DFT results

Formula & Symmetry & System & Method & Remark & ⟨d$_{NN}$⟩ [Å] & Slab thickness d between the centres of the outermost atoms [Å] & Shortest nearest-neighbor distance [Å] \\
\hline
InAlSb$_2$ (indium aluminum antimonide) & R3m, no. 160 & (11-20) surface, 11.2 Å thick layer & DFT (PBEsol) & - & 2.699 & 9.773 & 2.655 \\
(100)-oriented C11b Cr$_2$Al surface & I4/mmm, no. 139 & 4.4 Å thick layer & DFT (PBEsol) & doubtful & 2.339 & 3.606 & 2.218 \\